Q: What does one-shot HSE06 on r2SCAN+rVV10 orbitals and geometries give for a Pca2_1 Hf₀.₅Zr₀.₅O₂ (100) slab in vacuum (6 cation layers) (polar axis c, Hf and Zr in alternate planes, 1×2 cell, bare, doped with 1 Ta for Hf and 1 N for O per 51 Å² cell, dopants in the middle layers) (remark: not checked against measurements; the doped film is only metastable)?
A: The solution energy for uptake of monoclinic TaON and release of monoclinic HfO₂ is 0.522 eV per Ta.

Q: What does r2SCAN+rVV10 give for a free-standing (010) slab of antipolar orthorhombic (Pbca) HfO₂ with 6 cation layers (orientation referred to a 10.0 Å × 5.2 Å × 5.0 Å cell, in-plane strain εxx = εyy = -3%, uncovered faces) (remark: not checked against measurements)?
A: The in-plane surface stress τ in the direction of the 4.89 Å cell vector (positive in tension) is 1.59 N/m, the surface stress perpendicular to the 4.89 Å cell edge (tensile positive) is 1.06 N/m and the magnitude of the surface shear stress along the 4.89 Å cell edge is 5.04 N/m.

Task: estimate the LAK on r2SCAN geometries result for an O atom (bonded to 2 In and 1 Ga; 3.40 Å from the defect) at an O vacancy holding one H (charge +1; as H on metal; the missing O was bonded to 2 In, 1 Ga and 1 Zn; nearest metals Ga at 1.6 Å, Zn at 2.1 Å, In at 2.4 Å, In at 2.5 Å and Ga at 3.2 Å) in non-crystalline In–Ga–Zn oxide with [In]:[Ga]:[Zn] = 4:1:1 (remark: such values missed their lab check; a learned potential made the glass).
Answer: C_Q(¹⁷O) 5.26 MHz

Task: estimate the B2GP-PLYP-D3(BJ)//ωB97X-D3(BJ) result for the gas-phase dissociation LaH(tBu)2 → La(tBu)2 + H (remark: not checked against measurements).
Answer: bond dissociation energy (BDE) at 0 K 2.81 eV

Task: estimate the r2SCAN (VASP) result for P solute atom at an Ag lattice site, coherent TB on (111), in silver (Fm3̄m, No. 225) (remark: not checked against measurements).
Answer: segregation energy at the site closest to the fault plane (negative = bound) -0.024 eV

Q: What does DFT-r2SCAN give for boron arsenide (F4̄3m, No. 216) ((111) equi-biaxial tensile straining with free Poisson relaxation perpendicular to the plane) (remark: on a k-mesh that may miss the band edges)?
A: The calculated Eg at 0% in-plane biaxial strain is 1.37 eV, the calculated Eg at 0.8% in-plane biaxial strain is 1.33 eV, the calculated Eg at 2% in-plane biaxial strain is 1.28 eV, the calculated Eg at 4% in-plane biaxial strain is 1.22 eV, the calculated Eg at 6% in-plane biaxial strain is 1.16 eV and the calculated Eg at 8% in-plane biaxial strain is 0.96 eV.

Task: estimate the DFT-PBEsol result for the layered Ruddlesden-Popper perovskite Ca₅Ti₄O₁₃ (cell relaxed at zero pressure) (remark: not checked against measurements).
Answer: energy referenced to 4 perovskite CaTiO₃ + 1 NaCl-type CaO 82.0 meV per formula unit

Task: estimate the r2SCAN ΔSCF on r2SCAN+rVV10 geometries result for an I atom (bonded to Si of the surface) of reacted SiH2I2 (split into H2ISi (on N and Si) and I (on Si)) on bare β-Si₃N₄ (0001) surface (coverage 0.67 × 10¹⁴ cm⁻²) (remark: its lab check passed, but had no case like this; the surface is metastable, as it has a lower form; other products may be lower).
Answer: binding energy Eb of the iodine 3d5/2 level with respect to the vacuum level of the surface without adsorbates (calibrated to one measured line) 625.42 eV

Task: estimate the LAK on r2SCAN geometries result for 4H-SiC (P63mc) with Se on 2.78% of the C sites (1.3×10²¹ cm⁻³) (periodic array of neutral dopants, site beside 4 Si (hexagonal), at the undoped r2SCAN lattice, site symmetry m, no spin-orbit coupling) (remark: not checked against measurements; another form is close in energy, and other methods may prefer it).
Answer: calculated mean in-gap impurity-band position ⟨EIB⟩ − E_VBM 2.10 eV, calculated lowest energy of the dopant-induced band in the gap, referenced to the top of the valence band 1.83 eV, calculated upper edge of the dopant-induced band in the gap with respect to the valence-band maximum 2.33 eV, filling fraction of the dopant-induced band in the gap 100 %, Se site-projected character of the impurity band (IB) within the bandgap 3 % and contribution from the neighbours of Se to the impurity band in the band gap 24 %

Q: What does transition-state theory on HSE06-D3(BJ)//r2SCAN+rVV10 with a ωB97M-V cluster correction give for the etch step (*Ge)2(*GeH)Ge(SH) + HCl(g) → (*Ge)2(*GeH)GeCl + H2S(g) (HCl replacing SH) on Ge(100)-(2×1), with one SH and one H on each dimer, and every SH on the same side of the row (at the Ge that starts bonded to S at 2.27, Ge at 2.45, Ge at 2.46 and Ge at 2.51 Å, whose 2.27 Å bond breaks, 1.28 nm² cell) (remark: r2SCAN+rVV10 missed its lab check on barriers)?
A: The log₁₀ of the barrier-crossing rate (s⁻¹ per free site) from the gas phase at 25 °C and 1 Torr is -7.8, the log₁₀ of the barrier-crossing rate (s⁻¹ per free site) from the gas phase at 250 °C and 1 Torr is -3.4, the log₁₀ of the barrier-crossing rate (s⁻¹ per free site) from the gas phase at 600 °C and 1 Torr is -1.0, the log10(k/s⁻¹) for barrier crossing from the adsorbed state at 25 °C is -2.8, the log10(k/s⁻¹) for barrier crossing from the adsorbed state at 250 °C is 3.6 and the log10(k/s⁻¹) for barrier crossing from the adsorbed state at 600 °C is 7.0.

Task: estimate the rev-vdW-DF2 result for the reaction Ru(cymene)(tmm)* → Ru(cyclo[C(C(CH3)2)CHCHC(CH3)CHCH])(tmm)* + H* on Ru(0001) precovered with 7.5 O per nm² (1.59 nm² cell, cymene: p-cymene, tmm: trimethylenemethane) (remark: this method missed its lab check on clean surfaces' barriers; the barrier may be too high, as the path starts above the reactants' lowest state; any barrier to entering the layer is left out).
Answer: ETS relative to the gas-phase reactant -0.33 eV

Task: estimate the LAK on r2SCAN geometries result for an O atom (bonded to 4 Zn at 1.91 to 2.04 Å) in amorphous Ga-Zn oxide (Ga:Zn = 1:5) (defect-free, quenched sample 4) (remark: such values missed their lab check; a learned potential made the glass).
Answer: C_Q(¹⁷O) -2.69 MHz

Q: What does r2SCAN with HSE06 band edges give for substitutional Li on the B site (Li_B) in zinc-blende boron phosphide (F4̄3m, No. 216) (under the most favourable growth conditions for the dopant, Δμ_Li = -0.99 eV and Δμ_B = -0.73 eV relative to the elemental phases) (remark: not checked against measurements)?
A: The energy of formation for net charge +1 with the electron chemical potential at the VBM is 3.87 eV, the energy of formation for net charge 0 with the electron chemical potential at the VBM is 4.29 eV, the energy of formation for net charge -1 with the electron chemical potential at the VBM is 5.07 eV, the energy of formation for net charge -2 with the electron chemical potential at the VBM is 6.45 eV and the defect formation energy at mid-gap is 4.09 eV.

Task: estimate the r2SCAN+rVV10 result for polar orthorhombic ZrO₂ (Pca2₁) with N on 3.12% of anion sites, charge-compensated by vacancies on 1.56% of O sites ((111) film, 0% biaxial, Zr₃₂O₆₁N₂ cell, uniform switching via Pbcm (O across cation planes)).
Answer: mean anion displacement between the two polarization states, relative to the cations 0.713 Å and average effective charge carried by an anion during switching -2.01 e

Q: What does DFT-HSE06 give for substitutional Fe on the Hf site (Fe_Hf) in hafnium silicate (I4₁/amd, No. 141) (net magnetization 7 μB (q = +1), 6 μB (q = 0), metastable geometry for q = 0) (remark: from an extrapolated curve; such values missed their lab check)?
A: The Franck–Condon shift dFC in charge state +1, from the geometry of charge state 0 is 1.30 eV and the SHR in charge state +1, from the geometry of charge state 0 is 41.

Q: What does r2SCAN on r2SCAN+rVV10 geometries give for reacted Sn(NMe2)4 (split into C4H12N2Sn (on Al and N), C2H6N (on Al and N) and C2H6N (on Al)) on bare AlN(10-10) (coverage 0.59 per nm²) (remark: other products may be lower)?
A: The E_vac(with adsorbate) − E_vac(without adsorbate) is -0.45 eV.

Q: What does PBEsol on rescaled r2SCAN geometries give for an unsupported (0001) film with a thickness of 3.02 nm, made of molybdenum phosphide (P6̄m2, No. 187) (19-atomic-layer slab, Mo termination on both surfaces, ordered N overlayer adsorbed on the upper one at a coverage of 5.5 atoms/nm²) (remark: not checked against measurements)?
A: The nitrogen adsorption energy ΔE_ads per adatom (referenced to ½ N₂, negative if favorable, without zero-point correction) is -2.08 eV.

Q: What does r2SCAN+rVV10 give for the band of the Si-O stretch of OH bonded to Hf and Si (one mode per cell) at the reacting site after the step Ge-O-H* + HfCl4 → Ge-O-HfCl3* + HCl (earlier: GeCl4 binds at O-H and loses Cl as HCl, then H2O replaces the grafted group's Cl with OH, releasing HCl (three times)) on α-cristobalite SiO₂(101) surface with 4.9 single silanol groups per nm² (computational cell 1.6 nm² in area) (remark: not checked against measurements; the product may have lower forms; less sure, as it couples to atoms that were held)?
A: The surface-normal component of the infrared intensity per cell is 33 km/mol.

Q: What does r2SCAN+rVV10 give for an interstitial C atom (Cᵢ) in CdMg₃Te₄ (P4̄3m, No. 215) (ordered alloy)?
A: The r_min(C–Te), charge state q = +3 is 2.12 Å and the r_min(C–Mg), charge state q = -2 is 2.10 Å.

Q: What does r2SCAN + one-dimensional multiphonon theory with HSE06 coupling give for Sn on Mg's site in MgO (Fm-3m) (net spin 1 μB at charge +1 and 0 μB at charge 0) (remark: one charge is never the lowest (negative U); such values missed their lab check badly, and real capture can be far faster)?
A: The direct MPE electron capture cross section at room temperature (initial charge +1) is 1e-13 cm².

Task: estimate the LAK ΔSCF on r2SCAN geometries result for an In atom (with a share of the trapped electrons; neighbours O at 2.18, 2.18 and 2.21 Å; nearest metal Zn at 2.76 Å; 2.22 Å from the defect) at an O vacancy (charge 0; the missing O was bonded to 1 In and 3 Zn; nearest metals Zn at 1.9 Å, In at 2.2 Å, Zn at 2.3 Å, Zn at 2.3 Å and In at 3.3 Å) in amorphous In-Zn oxide (In:Zn = 2:1) (remark: not checked against measurements; a learned potential made the glass; includes a lasting rearrangement of the glass).
Answer: In 3d core-level shift (CLS) from the mean In binding energy in the pristine film -0.05 eV

Q: What does DFT-HSE06 give for Sb on Si's site near the interface of pseudomorphic Si0.75Ge0.25 on Si(001) (2.0 Å into the Si from interface 1, at a site bonded to 4 Si) (remark: one site in one model; shallow levels aren't counted)?
A: The lowest-energy charge state over the entire Si₀.₇₅Ge₀.₂₅ bandgap is 1 e.

Task: estimate the RPBE//rev-vdW-DF2 result for the reaction MoH2Cp2* → MoH2(cyclo[CCHCHCHCH])(Cp)* + H* on Mo(321) precovered with 10.8 H per nm² (slab area 1.67 × 10⁻¹⁴ cm² per cell) (remark: an adsorbate's ring lies on the surface, and has nearly left its metal).
Answer: intrinsic activation energy of the surface step, from the adsorbed reactant 0.53 eV

Q: What does rev-vdW-DF2//r2SCAN+rVV10 give for the reaction AsH2* + H* → AsH* + H2(g) (elimination from an adsorbed fragment; the group's H leaves with the other site's H) at two bonded surface atoms (Ga-AsH2 and Sb-H) on otherwise bare GaSb(110) (slab model with a 1.58 nm² lateral cell) (remark: not checked against measurements)?
A: The forward reaction barrier, Ea,fwd is 1.15 eV.